Calculated properties

Task: estimate the DFT (PBEsol) result for Cr2Fe5Pd3 (P2/m) (remark: doubtful).
Answer: net moment 0.87 μB/atom

Task: estimate the DFT (PBEsol) result for Mg2HfZrRh2Ga2 (P-4m2).
Answer: volume 16.9 Å³/atom